1. gas-phase dissociative ionization e⁻ + Mo(cod)(CO)4 → Mo(CO)4 + cod⁺ + 2 e⁻, cod: 1,5-cyclooctadiene: ωB97M-V//ωB97X-D3(BJ) (remark: not checked against measurements) thermochemical threshold E_th(0 K) 10.89 eV
2. gas-phase dissociative ionization e⁻ + SnMeBr → SnMe⁺ + Br + 2 e⁻: B2GP-PLYP-D3(BJ)//ωB97X-D3(BJ) (remark: not checked against measurements) thermochemical threshold E_th(0 K) 10.19 eV
3. gas-phase dissociative ionization e⁻ + HNEt2 → NHEt + C2H5⁺ + 2 e⁻, parent molecule: diethylamine: PBE0-D3(BJ)//ωB97X-D3(BJ) thermochemical threshold E_th(0 K) 11.47 eV
4. dissociative electron ionisation of an isolated C3F8 molecule into C2F5⁺, neutral CF3 and 2 outgoing electrons, parent molecule: octafluoropropane: B2GP-PLYP-D3(BJ)//ωB97X-D3(BJ) (remark: this method's mean absolute error is over its lab check's limit) thermochemical threshold E_th(0 K) 13.09 eV
5. electron-induced loss of a singly charged fluorine cation from gas-phase C2F5CN leaving neutral CF2CF2CN and 2 free electrons, parent molecule: pentafluoropropionitrile: B2GP-PLYP-D3(BJ)//ωB97X-D3(BJ) (remark: this method's mean absolute error is over its lab check's limit) thermochemical threshold E_th(0 K) 22.58 eV
6. gas-phase ion-pair formation e⁻ + GeCl4(NHMe2) → GeCl4⁻ + HNMe2⁺ + e⁻: B2GP-PLYP-D3(BJ)//ωB97X-D3(BJ) (remark: not checked against measurements) thermochemical threshold E_th(0 K) 6.69 eV
7. gas-phase dissociative electron attachment e⁻ + WCl5(SMe) → WCl5⁻ + SMe: B2GP-PLYP-D3(BJ)//ωB97X-D3(BJ) (remark: not checked against measurements) thermochemical threshold E_th(0 K) -1.50 eV
8. gas-phase dissociative ionization e⁻ + MoO2EtCl → MoO2Et + Cl⁺ + 2 e⁻: ωB97M-V//ωB97X-D3(BJ) (remark: not checked against measurements) thermochemical threshold E_th(0 K) 17.21 eV
9. the gas-phase dissociative ionization e⁻ + CoO(OH) → CoO⁺ + OH + 2 e⁻: PBE0-D3(BJ)//ωB97X-D3(BJ) (remark: not checked against measurements) thermochemical threshold E_th(0 K) 12.51 eV
10. the gas-phase ion-pair formation e⁻ + SiOI2 → SiOI⁺ + I⁻ + e⁻: CCSD(T)//ωB97X-D3(BJ) (remark: not checked against measurements) thermochemical threshold E_th(0 K) 8.35 eV
11. electron-impact ion-pair formation from gas-phase GaH(OH2) giving Ga(OH2)⁺ and H⁻: B2GP-PLYP-D3(BJ)//ωB97X-D3(BJ) (remark: not checked against measurements) thermochemical threshold E_th(0 K) 7.35 eV
12. gas-phase dissociative ionization e⁻ + SeMe2 → SeMe + CH3⁺ + 2 e⁻: r2SCAN-D4//ωB97X-D3(BJ) (remark: not checked against measurements) thermochemical threshold E_th(0 K) 12.59 eV
13. gas-phase dissociative ionization e⁻ + ZnEt(NEtMe) → ZnEt + NEtMe⁺ (rearranged) + 2 e⁻: PBE0-D3(BJ)//ωB97X-D3(BJ) (remark: not checked against measurements) thermochemical threshold E_th(0 K) 8.07 eV
14. gas-phase dissociative electron attachment e⁻ + SiH3CH2SiH2Me → SiH3CH2SiH2⁻ + CH3, parent molecule: 1,3-disilabutane: ωB97M-V//ωB97X-D3(BJ) (remark: not checked against measurements) thermochemical threshold E_th(0 K) 2.35 eV
15. dissociative electron attachment to gas-phase NiO producing Ni⁻ and O: r2SCAN-D4//ωB97X-D3(BJ) (remark: not checked against measurements; the double hybrid and the other functionals disagree) thermochemical threshold E_th(0 K) 3.31 eV
16. electron-impact ion-pair formation from gas-phase GeClBr giving GeCl⁺ and Br⁻: PBE0-D3(BJ)//ωB97X-D3(BJ) (remark: not checked against measurements) thermochemical threshold E_th(0 K) 7.66 eV
17. the gas-phase dissociative electron attachment e⁻ + AsOCl2 → AsCl2 + O⁻: PBE0-D3(BJ)//ωB97X-D3(BJ) (remark: not checked against measurements) thermochemical threshold E_th(0 K) 1.88 eV
18. the gas-phase dissociative electron attachment e⁻ + Ge(O)H2 → Ge(O)H + H⁻: ωB97M-V//ωB97X-D3(BJ) (remark: not checked against measurements) thermochemical threshold E_th(0 K) 2.11 eV
19. gas-phase ion-pair formation e⁻ + PH2(NEtMe) → PH(NEtMe)⁺ + H⁻ + e⁻: B2GP-PLYP-D3(BJ)//ωB97X-D3(BJ) (remark: not checked against measurements) thermochemical threshold E_th(0 K) 9.05 eV
20. dissociative electron attachment to gas-phase Ir(O2CH)3 forming O2CH⁻ and Ir(O2CH)2: ωB97M-V//ωB97X-D3(BJ) (remark: not checked against measurements) thermochemical threshold E_th(0 K) -0.08 eV
21. the gas-phase dissociative ionization e⁻ + Co(NH2)(chd) → Co(NH2)⁺ + chd + 2 e⁻, chd: 1,3-cyclohexadiene: B2GP-PLYP-D3(BJ)//ωB97X-D3(BJ) (remark: not checked against measurements; a ground state's spin is unsure; spin-contaminated) thermochemical threshold E_th(0 K) 8.91 eV
22. the gas-phase dissociative ionization e⁻ + InMe(hfac) → In(hfac) + CH3⁺ + 2 e⁻, hfac: hexafluoroacetylacetonato: r2SCAN-D4//ωB97X-D3(BJ) (remark: not checked against measurements) thermochemical threshold E_th(0 K) 10.81 eV
23. gas-phase dissociative ionization e⁻ + Ni(CO)2(NMe3) → Ni(CO)2⁺ + NMe3 + 2 e⁻: r2SCAN-D4//ωB97X-D3(BJ) (remark: not checked against measurements; the double hybrid and the other functionals disagree) thermochemical threshold E_th(0 K) 9.55 eV
24. electron-induced loss of a singly charged chlorine cation from gas-phase TiCl(NH3) leaving neutral Ti(NH3) and 2 free electrons: PBE0-D3(BJ)//ωB97X-D3(BJ) (remark: not checked against measurements; a ground state's spin is unsure) thermochemical threshold E_th(0 K) 18.00 eV
25. gas-phase dissociative ionization e⁻ + SiCpMe → SiCp⁺ + CH3 + 2 e⁻: B2GP-PLYP-D3(BJ)//ωB97X-D3(BJ) (remark: not checked against measurements) thermochemical threshold E_th(0 K) 7.84 eV
26. dissociative electron attachment to gas-phase Re(OH)3 producing Re(OH)2⁻ and OH: CCSD(T)//ωB97X-D3(BJ) (remark: not checked against measurements) thermochemical threshold E_th(0 K) 2.99 eV
27. CoCl⁻ formation by electron attachment to gas-phase CoOCl with loss of a neutral oxygen atom: ωB97M-V//ωB97X-D3(BJ) (remark: not checked against measurements; unsure, as CCSD(T) disagrees) thermochemical threshold E_th(0 K) 2.50 eV
28. MoO2Cl + Cl⁻ channel of DEA to gaseous MoO2Cl2: CCSD(T)//ωB97X-D3(BJ) (remark: not checked against measurements; some of this molecule's thresholds have a large triples correction) thermochemical threshold E_th(0 K) 0.67 eV
29. gas-phase ion-pair formation e⁻ + LaMe2 → LaMe⁺ + CH3⁻ + e⁻: CCSD(T)//ωB97X-D3(BJ) (remark: not checked against measurements) thermochemical threshold E_th(0 K) 7.90 eV
30. the gas-phase dissociative ionization e⁻ + ReO2Cl3 → ReO2Cl2⁺ + Cl + 2 e⁻: r2SCAN-D4//ωB97X-D3(BJ) (remark: not checked against measurements) thermochemical threshold E_th(0 K) 10.82 eV
31. the gas-phase ion-pair formation e⁻ + POCl3 → POCl2⁺ + Cl⁻ + e⁻: PBE0-D3(BJ)//ωB97X-D3(BJ) (remark: not checked against measurements) thermochemical threshold E_th(0 K) 9.08 eV
32. TiH2⁻ formation by electron attachment to gas-phase TiH2Cl with loss of a neutral chlorine atom: r2SCAN-D4//ωB97X-D3(BJ) (remark: not checked against measurements; a ground state's spin is unsure) thermochemical threshold E_th(0 K) 4.12 eV